{"formula": "Ga7AlAs7P", "sg": "R3m", "xc": "DFT-PBEsol", "mean electron mass [electron masses]": 0.04}
{"formula": "AlGa2Tl2As5", "sg": "I-4m2, tetragonal", "xc": "DFT-HSE06", "remark": "doubtful: the gap is so narrow that the bands may be inverted", "mean electron mass [electron masses]": 0.02}
{"formula": "ordered AlP0.25As0.75", "sg": "I-42m, tetragonal", "xc": "DFT-r2SCAN", "mean electron mass [electron masses]": 0.31}
{"formula": "HfMg6O8", "sg": "Fm-3m, cubic", "xc": "LDA+U", "mean electron mass [electron masses]": 0.37}